At the r²SCAN with spin–orbit coupling level, anti-Ruddlesden-Popper Ca4Sb2O shows a ni at 600 K of 6.8e+14 per cm³ and a ni at 900 K of 4.5e+16 per cm³. According to r²SCAN with spin–orbit coupling, tetragonal HgAg2GeTe4 in I-4 (remark: The undoped crystal's own electrons and holes change the coefficient by 10 μV/K or more up to 10¹⁹ per cm³ at 300 K, up to 10¹⁹ at 600 K and up to 10²⁰ at 900 K, and the second set's often at heavier doping and lower temperature too. Those values, of which some even have their sign reversed, hang on the gap, and on giving electrons and holes the same relaxation time. r2SCAN usually makes a gap too narrow. HSE06 gives these bands a gap of 0.33 eV) has a ni at room temperature of 7.2e+17 per cm³, a ni at 600 K of 4.3e+18 per cm³ and a ni at 900 K of 1.6e+19 per cm³. At the r²SCAN with spin–orbit coupling level, CdZn3Se4 in P-43m shows a ni at 900 K of 3e+15 per cm³. According to HSE06 with spin–orbit coupling, orthorhombic Al2Sr3Si2 in Immm has a ni at room temperature of 2.2e+21 per cm³, a ni at 600 K of 2.1e+21 per cm³ and a ni at 900 K of 2.1e+21 per cm³. At the HSE06 hybrid DFT level, TmP5 in P21/m shows a ni at 600 K of 5.4e+16 per cm³ and a ni at 900 K of 1e+18 per cm³. At the r²SCAN with spin–orbit coupling level, monoclinic CdCu2GeSeS3 in Cm (remark: The undoped crystal's own electrons and holes change the coefficient by 10 μV/K or more up to 10¹⁸ per cm³ at 600 K and up to 10¹⁹ at 900 K, and the second set's often at heavier doping and lower temperature too. Those values, of which some even have their sign reversed, hang on the gap, and on giving electrons and holes the same relaxation time. r2SCAN usually makes a gap too narrow. HSE06 gives these bands a gap of 1.40 eV) shows a ni at 600 K of 8e+16 per cm³ and a ni at 900 K of 1.2e+18 per cm³. According to r²SCAN with spin–orbit coupling, chalcopyrite SnMgAs2 (remark: The undoped crystal's own electrons and holes change the coefficient by 10 μV/K or more up to 10¹⁸ per cm³ at 900 K, and the second set's often at heavier doping and lower temperature too. Those values hang on the gap, and on giving electrons and holes the same relaxation time. r2SCAN usually makes a gap too narrow. HSE06 gives these bands a gap of 1.25 eV) has a ni at 600 K of 9.2e+14 per cm³ and a ni at 900 K of 5e+16 per cm³. At the r²SCAN with spin–orbit coupling level, monoclinic InGeS3 in C2/m (remark: The undoped crystal's own electrons and holes change the coefficient by 10 μV/K or more up to 10¹⁹ per cm³ at 900 K, and the second set's often at heavier doping and lower temperature too. Those values hang on the gap, and on giving electrons and holes the same relaxation time. r2SCAN usually makes a gap too narrow. HSE06 gives these bands a gap of 1.41 eV) shows a ni at 600 K of 1.5e+16 per cm³ and a ni at 900 K of 5.9e+17 per cm³. At the r²SCAN with spin–orbit coupling level, monoclinic In6Se7 in P2_1/m (remark: The undoped crystal's own electrons and holes change the coefficient by 10 μV/K or more up to 10¹⁹ per cm³ at 300 K, up to 10¹⁹ at 600 K and up to 10²⁰ at 900 K, and the second set's often at heavier doping and lower temperature too. Those values, of which some even have their sign reversed, hang on the gap, and on giving electrons and holes the same relaxation time. r2SCAN usually makes a gap too narrow. HSE06 gives these bands a gap of 0.30 eV) shows a ni at room temperature of 1.3e+18 per cm³, a ni at 600 K of 8.2e+18 per cm³ and a ni at 900 K of 2.4e+19 per cm³. According to r²SCAN with spin–orbit coupling, monoclinic In2Ag2TeSe3 in C2 (remark: The undoped crystal's own electrons and holes change the coefficient by 10 μV/K or more up to 10¹⁸ per cm³ at 600 K and up to 10¹⁹ at 900 K, and the second set's often at heavier doping and lower temperature too. Those values, of which some even have their sign reversed, hang on the gap, and on giving electrons and holes the same relaxation time. r2SCAN usually makes a gap too narrow. HSE06 gives these bands a gap of 0.85 eV) has a ni at room temperature of 1.5e+15 per cm³, a ni at 600 K of 2.3e+17 per cm³ and a ni at 900 K of 1.7e+18 per cm³. According to HSE06 with spin–orbit coupling, stannite ZnCu2GeS4 has a ni at 900 K of 2e+15 per cm³. At the r²SCAN with spin–orbit coupling level, tetragonal CdMgSi2P4 in I-4 shows a ni at 900 K of 2e+15 per cm³. According to HSE06 with spin–orbit coupling, trigonal Nb2C in P-3m1 has a ni at room temperature of 1.1e+21 per cm³, a ni at 600 K of 1.2e+21 per cm³ and a ni at 900 K of 1.3e+21 per cm³. According to HSE06 with spin–orbit coupling, Ag2SnSe2S in Cmc21 has a ni at 600 K of 1.2e+16 per cm³ and a ni at 900 K of 3.1e+17 per cm³. At the r²SCAN with spin–orbit coupling level, Ag3AsS4 in P-43n (remark: The undoped crystal's own electrons and holes change the coefficient by 10 μV/K or more up to 10¹⁸ per cm³ at 600 K and up to 10¹⁹ at 900 K, and the second set's often at heavier doping and lower temperature too. Those values, of which some even have their sign reversed, hang on the gap, and on giving electrons and holes the same relaxation time. r2SCAN usually makes a gap too narrow. HSE06 gives these bands a gap of 1.38 eV) shows a ni at 600 K of 8.6e+16 per cm³ and a ni at 900 K of 1.6e+18 per cm³. At the HSE06 with spin–orbit coupling level, hexagonal Zn2CuCa2P3 in P6_3/mmc shows a ni at 600 K of 1.5e+16 per cm³ and a ni at 900 K of 5.3e+17 per cm³. At the HSE06 with spin–orbit coupling level, orthorhombic AlAuTe2 in Pccm shows a ni at 900 K of 5.6e+15 per cm³. At the HSE06 with spin–orbit coupling level, cubic MoSBr in F-43m shows a ni at 900 K of 1.7e+16 per cm³. According to HSE06 with spin–orbit coupling, monoclinic Ba3AsN in C2/m has a ni at 900 K of 4e+15 per cm³. According to r²SCAN with spin–orbit coupling, tetragonal HfAg4Te4 in I-42m has a ni at 900 K of 5.3e+15 per cm³. At the r²SCAN with spin–orbit coupling level, Sr2PdF6 in Cmce (remark: The holes are so heavy that they may hop rather than move in bands, which the calculation assumes) shows a ni at 900 K of 2.9e+16 per cm³. According to HSE06 with spin–orbit coupling, orthorhombic Li3NaSi6 in Pnma has a ni at room temperature of 3.6e+15 per cm³, a ni at 600 K of 9.3e+17 per cm³ and a ni at 900 K of 7.5e+18 per cm³. At the r²SCAN with spin–orbit coupling level, orthorhombic SnMgCa in Pnma (remark: The undoped crystal's own electrons and holes change the coefficient by 10 μV/K or more up to 10²⁰ per cm³ at 300 K, up to 10²⁰ at 600 K and up to 10²⁰ at 900 K, and the second set's often at heavier doping and lower temperature too. Those values, of which some even have their sign reversed, hang on the overlap, and on giving electrons and holes the same relaxation time. r2SCAN can close a real gap. HSE06 gives these bands no gap) shows a ni at room temperature of 4.9e+19 per cm³, a ni at 600 K of 8.1e+19 per cm³ and a ni at 900 K of 1.3e+20 per cm³. At the HSE06 with spin–orbit coupling level, monoclinic In2MgCu2S5 in Cm shows a ni at 900 K of 1.7e+16 per cm³.